First-principles data

Compound & Case & Theory & Remark & Result \\
\hline
NH$_{2}$/NH-terminated amorphous Si$_{3}$N$_{4}$ (4.3 NH$_{2}$/nm², 4.3 NH/nm²) & reaction N-H* + MoCl5 → N-MoCl4* + HCl at a full inhibitor layer of 2,2,6,6-tetramethyl-3,5-heptanedione (enol) (bound by Hthd + NH2* → C11H19O2* + NH3; 1.7 per nm²), cell footprint 1.16 nm², gas pressure set to 10 Pa & transition-state theory on rev-vdW-DF2//r2SCAN+rVV10 & not checked against measurements; a higher saddle may lie on the way; from a constrained structure, not a true saddle; its edge-sharing tetrahedra may be unusually reactive; its electronic state is in doubt; one patch of a glass that a learned potential made; the slab has a lower form; with estimated vibrations & Arrhenius E$_{a}$ of the reaction from the adsorbed state at 400 °C 1.82 eV; log10 of the surface reaction rate constant relative to the adsorbed state, k in s⁻¹, T = 400 °C -3.1 \\
amorphous SiO2 with 4.1 OH per nm² & reaction O-H* + Ru(cymene)(chd) → O-Ru(cymene)(chd·H)* (Ru(cymene)(chd) = (1,3-cyclohexadiene)(p-cymene)ruthenium) at a full inhibitor layer of acetic acid (bound by AcOH + OH* → C2H3O2* + H2O; 3.4 per nm²), less one molecule per cell,, 1.45 nm² cell, gas at 10 Pa & transition-state theory on HSE06-D3(BJ)//r2SCAN+rVV10 & not checked against measurements; an unconfirmed saddle; one patch of a glass that a learned potential made; the slab has a lower form; with estimated vibrations & Arrhenius E$_{a}$ of the reaction from the adsorbed state at 250 °C 0.68 eV; log10 of the surface reaction rate constant relative to the adsorbed state, k in s⁻¹, T = 250 °C 6.0; log10 of the forward rate per site in s⁻¹ at 250 °C, ignoring the reverse reaction -2.7 \\
bare Ru(0001) surface & reaction MoCl5 → MoCl4* + Cl* at a full inhibitor layer of ethanol (bound by EtOH → C2H5O* + ½ H2; 5.7 per nm²), less one molecule per cell,, cell footprint 1.57 nm², gas pressure set to 10 Pa & transition-state theory on r2SCAN+rVV10 & not checked against measurements; an unconfirmed saddle; the inhibitors move aside, over an unknown barrier; with estimated vibrations & Arrhenius E$_{a}$ of the reaction from the adsorbed state at 400 °C 0.51 eV; log10 of the attempt frequency for reaction from the adsorbed state in s⁻¹ at 400 °C 13.2; log10 of the surface reaction rate constant relative to the adsorbed state, k in s⁻¹, T = 400 °C 9.4; log10 of the reverse rate constant in s⁻¹ at 400 °C 12.2; log10 of the forward rate per site in s⁻¹ at 400 °C, ignoring the reverse reaction 4.1 \\
bare W(110) surface & reaction HfCp2Me2 → Hf(C5H5)2Me* + Me* (HfCp2Me2 = bis(cyclopentadienyl)dimethylhafnium) at a full inhibitor layer of butanal (bound by butanal → C4H7O* + ½ H2; 4.0 per nm²), less one molecule per cell,, cell footprint 1.48 nm², gas pressure set to 10 Pa & transition-state theory on rev-vdW-DF2//r2SCAN+rVV10 & not checked against measurements; a higher saddle may lie on the way; from a constrained structure, not a true saddle; other bonds change too; the inhibitors move aside, over an unknown barrier; the top may be a constrained point on the way into the layer; with estimated vibrations & Arrhenius E$_{a}$ of the reaction from the adsorbed state at 250 °C 0.50 eV; log10 of the surface reaction rate constant relative to the adsorbed state, k in s⁻¹, T = 250 °C 7.3; log10 of the reverse rate constant in s⁻¹ at 250 °C -0.8; log10 of the reactive sticking coefficient at 250 °C -4.3 \\
bare Cu(111) & reaction Co(CO)3(NO) → Co(CO)2(NO)* + CO*, 0.88 nm² cell, gas at 10 Pa & transition-state theory on optB88-vdW//r2SCAN+rVV10 & r2SCAN+rVV10 missed its lab check on sticking probabilities & Arrhenius E$_{a}$ of the reaction from the adsorbed state at 250 °C 0.12 eV; log10 of the surface reaction rate constant relative to the adsorbed state, k in s⁻¹, T = 250 °C 12.8; log10 of the reverse rate constant in s⁻¹ at 250 °C 5.6; log10 of the forward rate per site in s⁻¹ at 250 °C, ignoring the reverse reaction 3.5 \\